Simulation summary

Formula, Symmetry, Theory, Remark, Hole conductivity effective mass (directional harmonic mean) [m_0]
Na2SrS2, P-3m1, DFT (r2SCAN), doubtful, 0.953
Rb3BiF6, R3, SCAN+rVV10, doubtful, 4.466
magnesium metasilicate, R32, WC, -, 2.732
Sr4Sb2O, I4mm, TM, doubtful, 0.298